Simulation summary

[HSE06] an N vacancy near the interface of pseudomorphic Al0.25Ga0.75N on GaN(0001), 6.0 Å into the Al0.25Ga0.75N from interface 1, the Ga face, (0001), of GaN against Al0.25Ga0.75N, at a site bonded to 1 Al + 3 Ga (remark: one site in one model; this method missed its lab check): isotropic part of the 69Ga hyperfine tensor at the atom with the largest spin, charge state 0 = 1476.8 MHz
[HSE06] an O vacancy with added 2 H near the interface of amorphous SiO2 on amorphous InGaZnO4, 2.2 Å into the amorphous InGaZnO4 from interface 1 (remark: one site in one model; the passivant doesn't stay bonded at the defect; this method missed its lab check): isotropic part of the 69Ga hyperfine tensor at the atom with the largest spin, charge state +3 = 1716.9 MHz
[HSE06] O vacancy near the amorphous Al₂O₃/β-Ga₂O₃(2̄01) interface, 6.0 Å into the β-Ga2O3 from interface 2, at a site bonded to 4 Ga (remark: one site in one model; this method missed its lab check): isotropic part of the 69Ga hyperfine tensor at the atom with the largest spin, charge state +1 = 922.7 MHz
[HSE06] vacant N site near the interface of SiO₂ on both polar faces of GaN, 3.9-Å depth in GaN relative to interface 1, (0001) (Ga-polar) GaN face adjoining SiO₂, bonded to 4 Ga atoms (remark: one site in one model; this method missed its lab check): isotropic part of the 69Ga hyperfine tensor at the atom with the largest spin, charge state +2 = 93.4 MHz